DFT results

1. tetragonal Zr$_2$PtSi$_2$ (P4/mbm): PET-OMat-S (machine-learned potential) single-crystal elastic constant C44 108.7 GPa, ν$_{VRH}$ 0.283, polycrystalline P-wave velocity 5.573 km s⁻¹, isotropic aggregate V$_S$ 3.066 km s⁻¹, Debye characteristic temperature from elastic data 395.9 K
2. rhombohedral InAl$_2$ (R$\bar{3}$m): MACE-MPA-0 (machine-learned potential) single-crystal elastic constant C44 8.85 GPa, ν$_{VRH}$ 0.436, polycrystalline P-wave velocity 3.574 km s⁻¹, isotropic aggregate V$_S$ 1.201 km s⁻¹, Debye characteristic temperature from elastic data 141.6 K
3. tetragonal TiRh$_4$Zn$_2$Ga (P4/mmm): PET-OMat-S (machine-learned potential) single-crystal elastic constant C44 92.66 GPa, ν$_{VRH}$ 0.305, polycrystalline P-wave velocity 5.480 km s⁻¹, isotropic aggregate V$_S$ 2.901 km s⁻¹, Debye characteristic temperature from elastic data 400.6 K
4. SrIr2In2 (I4/mmm): PET-OMat-S (machine-learned potential) single-crystal elastic constant C44 21.59 GPa, ν$_{VRH}$ 0.383, polycrystalline P-wave velocity 3.559 km s⁻¹, isotropic aggregate V$_S$ 1.553 km s⁻¹, Debye characteristic temperature from elastic data 183.6 K